{"compound": "YCdO2Br", "space_group": "P21/m", "method": "PBEsol", "mean distance from Y to its 4 nearest neighbours [Å]": 2.187}